Within PET-OMat-S+D3(BJ) (machine-learned potential), GaB<sub>3</sub>N<sub>2</sub>P<sub>2</sub> (Imm2, No. 44) (remark: without LO-TO splitting) is found to have a highest phonon wavenumber at q = 0 (without LO–TO splitting) of 1166 cm-1.
Within PBEsol, Sn2SiGe3 (P3m1) (+1.5% biaxial strain in the (0001) plane) is found to have a strain energy of 4.649 meV atom⁻¹ and a mean biaxial stress (tension positive) of 2.003 GPa.
Within PET-OMat-S (machine-learned potential), ordered Ga<sub>0.5</sub>Al<sub>0.5</sub>As<sub>0.5</sub>Sb<sub>0.5</sub> (P3m1, No. 156) (remark: without LO-TO splitting) is found to have a highest phonon wavenumber at q = 0 (without LO–TO splitting) of 313 cm-1.
Janus SnSSe (P3m1, No. 156) was studied in GW (G0W0@LDA), where its calculated direct band gap equals 1.656 eV.